Simulation summary

* diamond-cubic Ge, complex formed by substitutional C and substitutional Bi, exp. lattice, q = 0, C3v: r2SCAN (remark: the cell may be too small) mean bond length d_C–Ge from the defect C to its 3 nearest Ge atoms (64-atom host supercell, 1×1×1 k-mesh) 2.056 Å, total spin magnetic moment 1 μB